First-principles data

Co3Au3Sn2 in Pmm2, no. 25, keeping the Co3Cu3Sn2 lattice; PBEsol; mean distance to the nearest neighbour 2.525 Å; mean distance from the Au site to its 12 nearest neighbours 2.650 Å